Crystal; Space group; Case; Theory; Result; observed
lithium antimonide; #225; neutral Sb vacancy (V_{Sb}), 32-atom supercell, Li-rich conditions; DFT-PBE; formation enthalpy 0.87 eV; -
germanium telluride; #62; (001) facet, 8.5 Å thick layer; DFT (LDA); electron affinity χ 4.10 eV; GeTe (R3m): electron affinity = 4.2 eV (2e+20 carriers per cm³, from Al-Al2O3-GeTe junction, tunnelling)
titanium dioxide; #74; O-site N (N_{O}) (site 1 of 2), 12.5% N doping, +3% biaxial strain in the (100) plane; HSE03; "calculated gap between the highest occupied and lowest unoccupied levels 1.498 eV; net spin magnetic moment per cell 1 Bohr magnetons; highest spin magnetic moment among all atomic sites 0.603 Bohr magnetons"; -
beta-GaAlO3; C2/m; (100) surface, 11.8 Å film; DFT-PBE; IP 6.81 eV; -